First-principles data

Zr4RhBi2 (I4/mcm, #140) by r²SCAN => plasma frequency ω_p 1.98 eV, root-mean-square Fermi velocity 2.97 ×10⁵ m/s, ρ_0λ product 39.1 ×10⁻¹⁶ Ω m², min. plasma freq. 1.46 eV, plasma frequency along the direction where it is highest 2.74 eV, ρ × λ (best axis) 18.6 ×10⁻¹⁶ Ω m²
LaZr2Si4 (Immm) by r²SCAN => plasma frequency ω_p 3.68 eV, root-mean-square Fermi velocity 5.07 ×10⁵ m/s, ρ_0λ product 19.8 ×10⁻¹⁶ Ω m², min. plasma freq. 3.31 eV, plasma frequency along the direction where it is highest 4.20 eV, ρ × λ (best axis) 15.9 ×10⁻¹⁶ Ω m²
Cs2Ag2VTe4 (C222, #21) by r2SCAN+rVV10 => plasma frequency ω_p 0.83 eV, root-mean-square Fermi velocity 2.00 ×10⁵ m/s, ρ_0λ product 146 ×10⁻¹⁶ Ω m², min. plasma freq. 0.38 eV, plasma frequency along the direction where it is highest 1.03 eV, ρ × λ (best axis) 98.4 ×10⁻¹⁶ Ω m²
YMgAg (Pnma, #62) by r²SCAN => plasma frequency ω_p 3.29 eV, root-mean-square Fermi velocity 3.92 ×10⁵ m/s, ρ_0λ product 19.3 ×10⁻¹⁶ Ω m², min. plasma freq. 2.41 eV, plasma frequency along the direction where it is highest 3.94 eV, ρ × λ (best axis) 14.3 ×10⁻¹⁶ Ω m²
TlCuSbTe3 (P21/m, #11) by r2SCAN+rVV10 => plasma frequency ω_p 2.07 eV, root-mean-square Fermi velocity 3.66 ×10⁵ m/s, ρ_0λ product 44.2 ×10⁻¹⁶ Ω m², min. plasma freq. 1.27 eV, plasma frequency along the direction where it is highest 2.63 eV, ρ × λ (best axis) 28.1 ×10⁻¹⁶ Ω m²
Sr5Pt2Ga5 (C2/m, #12) by r²SCAN => plasma frequency ω_p 3.19 eV, root-mean-square Fermi velocity 3.47 ×10⁵ m/s, ρ_0λ product 18.7 ×10⁻¹⁶ Ω m², min. plasma freq. 2.26 eV, plasma frequency along the direction where it is highest 4.07 eV, ρ × λ (best axis) 12.6 ×10⁻¹⁶ Ω m²
Ca2Cu7Ga (P-4m2, #115) by r²SCAN => plasma frequency ω_p 5.51 eV, root-mean-square Fermi velocity 6.58 ×10⁵ m/s, ρ_0λ product 11.7 ×10⁻¹⁶ Ω m², min. plasma freq. 4.84 eV, plasma frequency along the direction where it is highest 5.82 eV, ρ × λ (best axis) 10.5 ×10⁻¹⁶ Ω m²
ZrRh2Au (P4/mmm) by r²SCAN => plasma frequency ω_p 4.26 eV, root-mean-square Fermi velocity 3.97 ×10⁵ m/s, ρ_0λ product 12.2 ×10⁻¹⁶ Ω m², min. plasma freq. 3.99 eV, plasma frequency along the direction where it is highest 4.39 eV, ρ × λ (best axis) 11.1 ×10⁻¹⁶ Ω m²